Calculations on LaSi₂NbO₈ (I4̄m2, No. 119) with optB88-vdW (remark: doubtful) yield a hole effective mass m_h* harmonically averaged over directions of 1.309 m_e.

Calculations on Sn₃ZrHf₂N₈ (C2/m, No. 12) with SCAN yield a hole effective mass m_h* harmonically averaged over directions of 0.419 m_e.

Calculations on LaScBiAlO6 (R3) with PBE (remark: doubtful) yield a hole effective mass m_h* harmonically averaged over directions of 2.721 m_e.

Calculations on PtNiTi₂Si₂ (P4̄m2, No. 115) with PBE (remark: doubtful) yield a hole effective mass m_h* harmonically averaged over directions of 0.890 m_e.

Calculations on KLiNb2O6 (R3) with PBEsol (remark: doubtful) yield a hole effective mass m_h* harmonically averaged over directions of 2.426 m_e.

Calculations on a two-dimensional structure of SbBiSeTe₂ (R3m, No. 160) (3L) with r2SCAN+D3(BJ) yield a hole effective mass m_h* harmonically averaged over directions of 1.008 m_e.

Calculations on boron nitride (Fmm2, No. 42) with r2SCAN yield a hole effective mass m_h* harmonically averaged over directions of 0.932 m_e.

With WC, we obtain for strontium hydride chloride (P4/nmm, No. 129) a hole effective mass m_h* harmonically averaged over directions of 4.342 m_e.

Calculations on AlIn₂BO₆ (R32, No. 155) with PBE (remark: doubtful) yield a hole effective mass m_h* harmonically averaged over directions of 2.793 m_e.

Calculations on Nb₂SeS₃Br₄ (Cm, No. 8) with SCAN yield a hole effective mass m_h* harmonically averaged over directions of 1.808 m_e.

Calculations on ZnCdMgO₃ (P3m1, No. 156) with PBEsol (remark: doubtful) yield a hole effective mass m_h* harmonically averaged over directions of 0.513 m_e.

Calculations on ordered Sn₀.₅Si₀.₅O₂ (C2, No. 5) with PBE (remark: doubtful) yield a hole effective mass m_h* harmonically averaged over directions of 3.140 m_e.

With PBEsol, we obtain for ordered Al₀.₂₅Ga₀.₇₅H₃ (R3̄m, No. 166) a hole effective mass m_h* harmonically averaged over directions of 0.431 m_e, a G_Hill of 29.43 GPa, a Hill-averaged Young's modulus of 67.90 GPa, a maximum phonon frequency at Γ (simulation cell) of 1757 1/cm, an excess enthalpy over a mechanical mixture of Fd3̄m AlH₃ and Fd3̄m GaH₃ of 9.466 meV/atom and a ν_VRH of 0.154.

With LDA, we obtain for Ga₂InAlO₆ (Cm, No. 8) (remark: doubtful) a hole effective mass m_h* harmonically averaged over directions of 0.755 m_e.

Calculations on BiLiCl₂Br₂ (Cmmm, No. 65) with PBEsol+D3(BJ) (remark: doubtful) yield a hole effective mass m_h* harmonically averaged over directions of 0.656 m_e.

With PBE+D3(BJ), we obtain for ordered SnS₁.₅Se₀.₅ (Cm, No. 8) (remark: doubtful) a hole effective mass m_h* harmonically averaged over directions of 0.838 m_e.

Calculations on a two-dimensional structure of Sn₃ZnO₄ (I4mm, No. 107) (2L) with LDA yield a hole effective mass m_h* harmonically averaged over directions of 1.063 m_e.

With PBE, we obtain for ilmenite-type LiNbO3 (R-3) a hole effective mass m_h* harmonically averaged over directions of 1.804 m_e.

Calculations on GaIn₅As₂P₄ (P1, No. 1) with r2SCAN yield a hole effective mass m_h* harmonically averaged over directions of 0.149 m_e and an excess enthalpy over a mechanical mixture of Cc Ga₃AsP₂ and Cc In₃AsP₂ of 10.25 meV/atom.

With r2SCAN+D3(BJ), we obtain for a two-dimensional structure of P-gold(I) bromide (1 monolayer) (remark: doubtful) a hole effective mass m_h* harmonically averaged over directions of 0.521 m_e.

With PBEsol, we obtain for SnSi₄GeN₈ (Pm, No. 6) a hole effective mass m_h* harmonically averaged over directions of 1.197 m_e and an excess enthalpy over a mechanical mixture of Pm SnGe₅N₈ and Pm SnSi₅N₈ of -14.31 meV/atom.

With PBE, we obtain for Cd₃ZnMg₂SSe₅ (P3m1, No. 156) a hole effective mass m_h* harmonically averaged over directions of 0.342 m_e and an excess enthalpy over a mechanical mixture of P3m1 Mg₂Zn₄SSe₅ and P3m1 Mg₂Cd₄SSe₅ of 18.91 meV/atom.

With PBE+D3(BJ), we obtain for Sb₂STe₂ (R3m, No. 160) a hole effective mass m_h* harmonically averaged over directions of 0.179 m_e.

Calculations on ZnGeHfSnO6 (R3) with r2SCAN yield a hole effective mass m_h* harmonically averaged over directions of 2.353 m_e.